First-principles data

CrNiF6 (R-3) (at 600 kelvin) was studied in r²SCAN+U, where its lattice thermal conductivity along the a axis within a single 100 nm grain equals 3.0 W/m-K, its phonon thermal conductivity in the b direction inside one 100 nm grain equals 3.0 W/m-K and its c-axis κ_ph within one 100 nm crystallite equals 3.9 W/m-K.